Within LDA, Al$_{2}$AsGa$_{2}$P$_{3}$ in Pm, monoclinic (-1.6% uniaxial strain along [100]) is found to have a hole conductivity effective mass (directional harmonic mean) of 0.308 m₀, a strain energy of 2.730 meV per atom and a uniaxial stress (tension positive) of -2.641 GPa.
cesium niobate in Amm2, orthorhombic was studied in PBE, where its average electron effective mass equals 1.03 m₀.